With HSE06, we obtain for V_O with 2 added H near the a-Al2O3/a-In3GaZn2O8 interface (5.2 Å into the amorphous Al2O3 from interface 1) (remark: one site in one model) a net spin moment (charge state +2) of 0.00 μB.